rev-vdW-DF2 on r2SCAN+rVV10 geometries gives one Se atom on free-standing graphene with a divacancy whose 4 rim atoms each carry one H (remark: r2SCAN+rVV10 missed the one such barrier measured; partly strain, at r2SCAN+rVV10's lattice constant) an energy at the permeation saddle point (free-atom limit taken as zero) of 0.60 eV.
rev-vdW-DF2 on r2SCAN+rVV10 geometries predicts that one Fe atom on substrate-free monolayer 1H-MoSe₂ with a Mo-centred vacancy complex that includes all six Se neighbours, three from each face (remark: the same calculation in r2SCAN+rVV10 missed its lab check; the empty opening is metastable) has a ΔETS for atom permeation, referenced to the gas-phase atom of -4.94 eV and a relative energy of the pass-through transition state (zero: adatom on pristine sheet) of -3.08 eV.
RPBE on r2SCAN+rVV10 geometries gives isolated Y atom on free-standing monolayer 1H-MoS₂ with one Re-for-Mo substitution (remark: the same calculation in r2SCAN+rVV10 missed its lab check) a ΔETS for atom permeation, referenced to the gas-phase atom of 1.55 eV and a relative energy of the pass-through transition state (zero: adatom on pristine sheet) of 3.35 eV.
RPBE on r2SCAN+rVV10 geometries gives one Mo atom on free-standing monolayer 1H-MoS2 with two neighbouring empty S columns (remark: the same calculation in r2SCAN+rVV10 missed its lab check) a ΔETS for atom permeation, referenced to the gas-phase atom of -2.59 eV and a relative energy of the pass-through transition state (zero: adatom on pristine sheet) of -1.77 eV.
rev-vdW-DF2 on r2SCAN+rVV10 geometries predicts that one Sr atom on free-standing pristine monolayer 1T-HfS2 (remark: the same calculation in r2SCAN+rVV10 missed its lab check; may not be converged) has a ΔETS for atom permeation, referenced to the gas-phase atom of 2.25 eV.
HSE06+rVV10 on r2SCAN+rVV10 geometries predicts that one Ir atom on free-standing single-layer h-BN with a tetravacancy (one N and its three neighbours) having 6 H-terminated rim atoms, one H each (remark: the same calculation in r2SCAN+rVV10 missed its lab check) has a ΔETS for atom permeation, referenced to the gas-phase atom of -0.69 eV and a relative energy of the pass-through transition state (zero: adatom on pristine sheet) of 0.21 eV.
HSE06-D3(BJ) on r2SCAN+rVV10 geometries predicts that one P atom on free-standing monolayer h-BN with a single B vacancy whose 3 rim atoms are replaced by O (remark: r2SCAN+rVV10 missed the one such barrier measured; bonds of the sheet break open; partly strain, at r2SCAN+rVV10's lattice constant) has an energy at the permeation saddle point (free-atom limit taken as zero) of 2.20 eV and an energy at the transition state for passing through, with respect to adsorption on the pristine sheet of 2.37 eV.
r2SCAN+rVV10 predicts that an isolated H atom on free-standing graphene containing a 21.8° tilt GB composed of five- and seven-membered rings (remark: not checked against measurements; roughly relaxed, and needn't be a minimum or a saddle) has an energy relative to the free atom held at the neck of the widest channel of 2.10 eV.